Calculated properties

r²SCAN predicts that TiCoNiSi (F-43m) has a n(Si 3p) per atom summed over filled states of 3.3 and a DOS-weighted average of E − EF over occupied Si 3p states of -4.78 eV.
r²SCAN predicts that BiGaO4 (Cmmm) has a n(Bi 6s) per atom summed over filled states of 1.0, a DOS-weighted average of E − EF over occupied Bi 6s states of -9.24 eV, a n(Bi 6p) per atom summed over filled states of 1.1, a DOS-weighted average of E − EF over occupied Bi 6p states of -4.35 eV, a n(Ga 4s) per atom summed over filled states of 0.5 and a DOS-weighted average of E − EF over occupied Ga 4s states of -5.85 eV.
r²SCAN gives MgAu2Zn2Ga2 (C2/m) a n(Ga 4p) per atom summed over filled states of 2.9 and a DOS-weighted average of E − EF over occupied Ga 4p states of -3.74 eV.
r²SCAN predicts that AgInGa (Pmmm) has a n(Ga 4s) per atom summed over filled states of 1.3, a DOS-weighted average of E − EF over occupied Ga 4s states of -6.08 eV, a n(Ga 4p) per atom summed over filled states of 2.1 and a DOS-weighted average of E − EF over occupied Ga 4p states of -3.41 eV.